Calculated properties

C16F8I2 (space group P2_1/c), at 6 GPa by HSE06+D3(BJ) => mean electron effective mass 1.92 electron masses
In3Se2 (space group R-3m) by DFT (LDA) => volume 25 Å³ per atom
Ti2IrRh5 (space group I4/mmm) by DFT-PBEsol => formation energy -0.7 eV per atom
CaAu2GeS2Se2 (space group C2), biaxially strained by +2.4% in the (100) plane, cell otherwise fixed by rev-vdW-DF2 => mean electron effective mass 0.35 electron masses